Computed values

fluorite-type AuGa2(1 1 1) slab, 14.0 Å thick layer | DFT (LDA) | density of states within about 0.2 eV of the Fermi level: 0.382 states/eV per atom
monoclinic PdAuBi4(0 1 0) slab (space group P21/c, #14), 3.4 Å thick layer | DFT-HSE06 | density of states within about 0.2 eV of the Fermi level: 0.349 states/eV per atom
tetragonal CaRh2GaGe(1 0 0) slab (space group P4/nmm, #129), 6.2 Å thick layer | vdW-DF | density of states within about 0.2 eV of the Fermi level: 0.443 states/eV per atom
triclinic V3Mo3Al(0 0 1) slab (space group P-1, #2), 11.4 Å thick layer | HSE12 | density of states within about 0.2 eV of the Fermi level: 0.576 states/eV per atom
AuBi (space group P63/mmc), (10-10) surface, 11.9 Å film | DFT-HSE06 | density of states within about 0.2 eV of the Fermi level: 0.329 states/eV per atom
Mg5Cu, slab model of the (10-10) surface, approximately 9 Å in thickness, {11-20}-oriented with respect to the parent hexagonal axes | optB88-vdW | density of states within about 0.2 eV of the Fermi level: 0.484 states/eV per atom
tetragonal NbCo2Al3 (space group P4/mmm, #123) | DFT-r2SCAN | density of states within about 0.2 eV of the Fermi level: 0.496 states/eV per atom
monoclinic IrTe5(0 1 0) slab (space group C2/m, #12), 6.1 Å thick layer | DFT-HSE06 | density of states within about 0.2 eV of the Fermi level: 0.428 states/eV per atom
rhombohedral Ti3Nb2Al2(0001) slab (space group R-3m, #166), 13.3 Å thick layer | r2SCAN+rVV10 | density of states within about 0.2 eV of the Fermi level: 1.097 states/eV per atom
tetragonal RhSn2 (space group I4/mcm, #140) | DFT-r2SCAN | density of states within about 0.2 eV of the Fermi level: 0.379 states/eV per atom
CaAuGa, slab model of the (100) surface, thickness t ≈ 8 Å (ordered-cell indices), Sr substitution at the outermost Ca sites | DFT-r2SCAN | density of states within about 0.2 eV of the Fermi level: 0.528 states/eV per atom
Ti2MoGe2Si4 (space group C222) | DFT-HSE06 | density of states within about 0.2 eV of the Fermi level: 0.231 states/eV per atom
rhombohedral La2GaTe(11-20) slab (space group R-3m, #166), 6.5 Å thick layer | DFT-r2SCAN | density of states within about 0.2 eV of the Fermi level: 0.773 states/eV per atom
orthorhombic BaIrAs2(0 0 1) slab (space group Cmcm, #63), 6.8 Å thick layer | DFT-PBEsol | density of states within about 0.2 eV of the Fermi level: 0.818 states/eV per atom
hexagonal CaAuAs(11-20) slab (space group P-6m2, #187), 10.8 Å thick layer | DFT-PBEsol | density of states within about 0.2 eV of the Fermi level: 0.317 states/eV per atom
orthorhombic ZrCuSi(0 0 1) slab (space group Pnma, #62), 3.6 Å thick layer | DFT-HSE06 | density of states within about 0.2 eV of the Fermi level: 0.486 states/eV per atom
PtZnIn, slab model of the (110) surface, ca. 11 Å thick, outermost indium exchanged for tin | DFT-PBEsol | density of states within about 0.2 eV of the Fermi level: 0.418 states/eV per atom
H2CoO2 (space group P-3m1), sheet, 3 layers | DFT-r2SCAN | density of states within about 0.2 eV of the Fermi level: 1.008 states/eV per atom | spin polarisation near the Fermi level: -100 % | largest spin moment on one atom: 2.707 μB
tetragonal BaSr4Ca(1 0 1) slab (space group P4/mmm, #123), 13.3 Å thick layer | DFT-r2SCAN | density of states within about 0.2 eV of the Fermi level: 1.464 states/eV per atom
trigonal SrPt2CuSi2(10-10) slab (space group P-3m1, #164), 3.6 Å thick layer | r2SCAN+SOC | density of states within about 0.2 eV of the Fermi level: 0.612 states/eV per atom
Ta (space group P63/mmc), (0001) surface, 9.3 Å film | r2SCAN+D3(BJ)+SOC | density of states within about 0.2 eV of the Fermi level: 1.181 states/eV per atom
orthorhombic Nb4Pt (space group Fmmm, #69) | DFT-r2SCAN | density of states within about 0.2 eV of the Fermi level: 1.035 states/eV per atom
Mn2AlSi, slab model of the (100) surface, thickness t ≈ 8 Å (ordered-cell indices), Ga substitution at the outermost Al sites | DFT-HSE06 | density of states within about 0.2 eV of the Fermi level: 0.313 states/eV per atom | spin polarisation near the Fermi level: -4.15 % | largest spin moment on one atom: 3.714 μB
rhombohedral Ru2PtNiAl4(11-20) slab (space group R-3m, #166), 8.4 Å thick layer | DFT-PBEsol (remark: doubtful) | density of states within about 0.2 eV of the Fermi level: 0.462 states/eV per atom